DFT results

O interstitial defect in amorphous InGaZnO$_4$, site-averaged, E$_F$ at the CBM, relative to ½O$_2$ / HISS (remark: a learned potential made the glass; not checked against measurements, and a related check on crystals missed) / E$_{form}$, charge state 0: 0.88 eV / E$_{form}$, charge state -2: -1.96 eV